Compound & Space group & System & Functional & Remark & Highest zone-center phonon frequency [cm⁻¹] \\
\hline
TiAu2Cd & Fm-3m & - & PET-OMat-S (machine-learned potential) & without LO-TO splitting & 152 \\
ZnInYLa & F$\bar{4}$3m, no. 216 & - & HSE06 & without LO-TO splitting & 135 \\
CsTlK2I4 & P2/m & - & PBEsol & without LO-TO splitting & 117 \\
HgAu$_{2}$SiS$_{3}$Se & Cm, no. 8 & - & PBEsol & doubtful: it relaxed to a cell whose proportions differ from the given one's by over 8%; without LO-TO splitting & 491 \\
B2NP & I-42d & - & SevenNet-l3i5 (machine-learned potential) & without LO-TO splitting & 782 \\
YKS$_{2}$ & P$\bar{3}$m1, no. 164 & with the lattice vectors of KBiS$_{2}$ & PBEsol & without LO-TO splitting & 255 \\
CsPbTlCl6 & P312 & +2% biaxial strain in the (11-20) plane & r2SCAN & without LO-TO splitting & 238 \\
ordered Ga$_{0.5}$Al$_{0.5}$Te & P$\bar{6}$m2, no. 187 & - & LDA & without LO-TO splitting & 434 \\
Sr2LaYAg2Se6 & Cm & - & PBEsol & without LO-TO splitting & 194 \\
Sc$_{2}$Y$_{2}$Se$_{3}$S & Pm, no. 6 & -3% (001) biaxial strain & PET-OMat-S (machine-learned potential) & without LO-TO splitting & 323 \\
L10 NiFe & P4/mmm & - & PBEsol & without LO-TO splitting & 301 \\
Zr$_{2}$Pd & I4/mcm, no. 140 & - & HSE12s & without LO-TO splitting & 230 \\
alpha-IrV & Cmmm, no. 65 & uniaxially strained by -1.2% along [010] & HSE06 & without LO-TO splitting & 395 \\
Sc$_{2}$Te$_{2}$Se & Cc, no. 9 & strained +3% in shear between [010] and [001] & PET-OMat-S (machine-learned potential) & without LO-TO splitting & 265 \\
AuZr$_{4}$Ge & I422, no. 97 & - & HSE06 & without LO-TO splitting & 225 \\
NiMnTaTi & F$\bar{4}$3m, no. 216 & +1% (001) biaxial strain & PBEsol & without LO-TO splitting & 262 \\
CsIF$_{2}$ & P6$_{3}$/mmc, no. 194 & - & PBEsol+D3(BJ) & without LO-TO splitting & 474 \\
BiIn$_{4}$Sb$_{3}$ & P$\bar{4}$3m, no. 215 & uniaxially strained by +2.4% along [001] & PBEsol & without LO-TO splitting & 166 \\
AlY$_{5}$N$_{6}$ & Cmmm, no. 65 & with the lattice vectors of Sc$_{5}$AlN$_{6}$ & r2SCAN & without LO-TO splitting & 749 \\
NiNb$_{4}$ & Fmmm, no. 69 & under an applied pressure of 12 GPa & HSE06 & without LO-TO splitting & 268 \\
Sn2Ge2STe3 & R3m & - & PBEsol & without LO-TO splitting & 201 \\
CaGaH5 & F-43m & - & r2SCAN & without LO-TO splitting & 1939 \\
AlInAsSb & Pmm2, no. 25 & uniaxial [010] strain of +2.4%, laterally clamped & MACE-MPA-0 (machine-learned potential) & without LO-TO splitting & 303 \\
Hf$_{2}$CS & R$\bar{3}$m, no. 166 & - & PBEsol & without LO-TO splitting & 604 \\
AuNa$_{2}$KS$_{2}$ & Pnnm, no. 58 & - & N12 & without LO-TO splitting & 373 \\
tetragonal AgCuIn2Te4 & I-42m, #121 & -1% biaxial strain in the (001) plane & r2SCAN & without LO-TO splitting & 178 \\
NiMoZrSi$_{3}$ & Amm2, no. 38 & - & MACE-MPA-0 (machine-learned potential) & without LO-TO splitting & 327 \\
RuZn2Ga & P63/mmc & - & PBEsol & without LO-TO splitting & 272 \\
Mg2CuAlSe4 & I-42m & - & PBEsol+D3 & without LO-TO splitting & 361 \\
SnZr$_{2}$ & P6$_{3}$/mmc, no. 194 & - & PBEsol & without LO-TO splitting & 223 \\
Zn$_{4}$ScCa & Pmmm, no. 47 & -2% (001) biaxial strain & PBEsol & without LO-TO splitting & 251 \\
CaMg$_{2}$I$_{6}$ & C2/m, no. 12 & - & r2SCAN+rVV10 & without LO-TO splitting & 245 \\